Simulation summary

crystal & space group & system & theory & remark & result \\
\hline
an O vacancy with added F near the interface of amorphous Hf0.5Zr0.5O2 on amorphous SiO2 & - & 0.3 Å into the amorphous Hf0.5Zr0.5O2 from interface 1 & DFT-HSE06 & one site in one model; shallow levels aren't counted; includes a wider rearrangement of the stack; its depth differs with its charge & stable charge state q at E$_F$ = E$_V$ (amorphous Hf$_{0.5}$Zr$_{0.5}$O$_2$) 1 e; equilibrium defect charge in the n-type limit, E$_F$ = E$_C$ of amorphous Hf$_{0.5}$Zr$_{0.5}$O$_2$ -1 e \\
bilayer of BiTeBr (Te-Bi-Br from the bottom) with its upper layer shifted 1/6 of the cell's long diagonal from AbC CbA stacking & - & sites lettered from the bottom, anions in capitals, AbC AcB is at 1/3 & r²SCAN+rVV10 & not checked against measurements & energy referenced to the AbC AcB stacking order 53.50 meV per unit cell; interlayer gap Δz between the interfacial atomic planes 3.641 angstrom; electrostatic potential jump from the vacuum below to the vacuum above -1575.3 mV \\
initially bare Si(111), with adatoms and rest atoms (2×2), after adsorbing 0.7 HCl per nm² & - & reaction HCl(g) → HCl(surface, split or whole), 1.53 nm² cell & HSE06//r²SCAN+rVV10 & r2SCAN+rVV10 missed its lab check on metals; a rebuilt layer, which a real surface needn't reach & mean energy change of the reaction on going from zero to this coverage -2.97 eV \\
HF-induced B–O bond rupture in aqueous solution for the borosilicate glass model B(OH)$_2$-OSi(OH)$_3$ & - & plus 6 explicit H2O, etchant conc. 1 M, proceeding associatively & r²SCAN-D4/SMD//B3LYP-D4 & this method missed its lab check & ΔG‡(25 °C, largest rise from reactants or any earlier minimum) 32.3 kJ mol⁻¹; log10 k (Eyring, per bond, k in s⁻¹, 25 °C, 1 M etchant) 7.1 \\
isolated Nb adatom on the bare GaN(10-10) surface & - & unreacted with the surface & rev-vdW-DF2 & the same calculation in r2SCAN+rVV10 missed its lab check; the intact adatom is only metastable; the program warned about an electronic state & adatom binding energy E$_b$, free-atom reference (positive = bound) 5.47 eV \\
2H-MoS2 & P63/mmc & Ti on Mo's site next to a vacancy of S, 2H polytype, at the measured lattice, charge -2, atom: Ti with 5 S at 2.37 to 2.39 Å, part of the defect & DFT-r2SCAN & the vacancy's electrons may be shared out unevenly & ground-state partial charge on titanium from Bader analysis 1.53 e \\
bare Ta(110) surface & - & surface Ta atom (bonded to H and 10 Ta, and to P of the adsorbate; 0.1 Å above the adsorbate-free surface's top heavy atom; Ta-Ta 2.86 to 3.31 Å, Ta-adsorbate P 2.61 Å) beside reacted PH3 (split into P (on Ta) and 3 × H (on Ta)), adsorbed at a surface density of 0.81 × 10¹⁴ per cm² & r²SCAN ΔSCF on r²SCAN+rVV10 geometries & its lab check passed, but had no case like this; other products may be lower & Ta 4f7/2 BE (vs. E$_F$, one-point calibration to experiment) 22.21 eV; Ta 4f7/2 core-level shift with respect to the substrate line 0.64 eV; initial-state Ta 4f7/2 chemical shift referenced to the substrate signal 0.73 eV; ΔBE_final(Ta 4f7/2) vs. substrate peak -0.09 eV \\
4H-carborundum & P6$_3$mc & H–Be defect pair (H$_{\mathrm{i}}$–Be$_{\mathrm{Si}}$), 4H polytype, charge 0, spin 1/2, on the quasi-cubic site of Si, about C1 symmetry, nucleus: Si with 4 C at 1.86 to 1.90 Å, 1.86 Å from the atom with the most spin & DFT-HSE06 & the isotropic part lacks core polarization & eigenvalue of A(²⁹Si) closest to zero 19.3 MHz; ²⁹Si A-tensor principal component of second-largest magnitude 19.9 MHz; largest-magnitude principal component of A(²⁹Si) 20.5 MHz \\